{"formula": "BiSbTe3", "sg": "P2/m", "case": "Mo interstitial defect, atomically ordered alloy", "xc": "r²SCAN+rVV10", "Bader charge of the Mo atom in charge state +3 [e]": 0.89, "Bader charge of the Mo atom in charge state +1 [e]": 0.69, "Bader charge of the Mo atom in charge state 0 [e]": 0.60}
{"formula": "Si2CN4", "sg": "Aea2", "case": "Mo incorporated on the Si sublattice", "xc": "r²SCAN", "remark": "this charge state isn't settled", "Bader charge of the Mo atom in charge state -2 [e]": 1.67}